DFT results

perovskite LaPdO₃ (001), terminated by 2 O, with O beneath | r2SCAN | displacement of surface oxygen atoms away from the middle of the slab: -0.27 Å
silver copper indium sulfide (AgCuIn₂S₄) [I4̄2m], vacancy on the Ag sublattice | HSE06 | E(0/1-) - E_VBM: 0.08 eV | E_CBM - E(0/1-): 1.00 eV
tetragonal silver thiogallate, F at the S position | r²SCAN with HSE06 band edges | E(1+/1-) - E_VBM: 1.72 eV | E_CBM - E(1+/1-): 0.53 eV
calcium palladium phosphide (CaPd₂P₂) [I4/mmm], Te at infinite dilution | r2SCAN (remark: it replaces P) | dissolution energy at saturation: 1.83 eV | solute misfit volume: 18.5 Å³ per solute atom